With DFT-r2SCAN, we obtain for HfMn3SrN5 (P4/nmm, tetragonal) a max. atomic moment of 2.82 μB, a μ0M of 0.24 T, an absolute spin polarisation at the Fermi level of 99 % and a ferromagnetic stabilization energy relative to the lowest competing magnetic order of -120 meV per magnetic atom.
With DFT-r2SCAN, we obtain for Mn2CoSi3 (P21) (remark: the magnetic order is undecided) a max. atomic moment of 2.17 μB, a μ0M of 0.69 T, an absolute spin polarisation at the Fermi level of 62 % and a ferromagnetic stabilization energy relative to the lowest competing magnetic order of 0.0 meV per magnetic atom.
With DFT-r2SCAN, we obtain for ZnCu6O8 (Fm-3m, cubic) (remark: the magnetic order is undecided) a max. atomic moment of 0.46 μB, a μ0M of 0.12 T, an absolute spin polarisation at the Fermi level of 51 % and a ferromagnetic stabilization energy relative to the lowest competing magnetic order of -10 meV per magnetic atom.
Calculations on Y4B3 (Pmm2, orthorhombic) with DFT-r2SCAN (remark: the magnetic order is undecided) yield a max. atomic moment of 0.45 μB, a μ0M of 0.13 T, an absolute spin polarisation at the Fermi level of 0.00 % and a ferromagnetic stabilization energy relative to the lowest competing magnetic order of 0.0 meV per magnetic atom.
With DFT-r2SCAN, we obtain for Ca3IrO5 (Pnma) (remark: the magnetic order is undecided) a max. atomic moment of 0.47 μB, a μ0M of 0.10 T, an absolute spin polarisation at the Fermi level of 100 % and a ferromagnetic stabilization energy relative to the lowest competing magnetic order of 1 meV per magnetic atom.
Calculations on ThVO4 (P21/c) with DFT-HSE06 (remark: the magnetic order is undecided) yield a max. atomic moment of 0.71 μB, a μ0M of 0.15 T and a ferromagnetic stabilization energy relative to the lowest competing magnetic order of 0.0 meV per magnetic atom.
With DFT-r2SCAN, we obtain for Th2Fe2In (Cmmm) a max. atomic moment of 2.44 μB, a μ0M of 0.00 T, an absolute spin polarisation at the Fermi level of 0.00 % and a ferromagnetic stabilization energy relative to the lowest competing magnetic order of -14 meV per magnetic atom.
Calculations on Mn3Cu2Se4 (Pna21, orthorhombic) with DFT-r2SCAN yield a max. atomic moment of 4.35 μB, a μ0M of 0.00 T and a ferromagnetic stabilization energy relative to the lowest competing magnetic order of -138 meV per magnetic atom.